DFT results

PdZnP (Pnma) by r²SCAN => formation energy from the elements -0.28 eV atom⁻¹
La3Rh4Ge4 (I4/mmm) by r²SCAN => formation energy from the elements -0.94 eV atom⁻¹
CuGeI3 (P-3m1) by r2SCAN+rVV10 => formation energy from the elements -0.26 eV atom⁻¹
WSe2 (tungsten diselenide) (P-62c) by optB86b-vdW => formation energy from the elements -0.54 eV atom⁻¹ [lab value: WSe2 (P63/mmc): formation enthalpy = -185.3 kJ/mol (298 K)]